DFT results

crystal & system & theory & remark & Si 2p binding energy minus its mean over interior atoms of the silicon without the defect [eV] & Si 2p initial-state shift with respect to the average binding energy in the interior of the silicon without the defect [eV] & ΔBE(Si 2p), final-state term, w.r.t. mean line inside defect-free Si [eV] \\
\hline
structural model 2 of SiO$_2$ on (001)-oriented Si & Si atom (bonded to 4 Si at 2.33 to 2.35 Å; 3.1 Å from the defect's centre; 6.5 Å into the Si from the interface) at interstitial H (charge +1; 7.3 Å into the Si from the interface) in a stack & PBEsol ΔSCF on HSE06 geometries & atoms' shifts narrowly missed their lab check; one small model of the interface; the frozen core made Si's shifts 12% too large in test molecules & 0.31 & 0.30 & 0.01 \\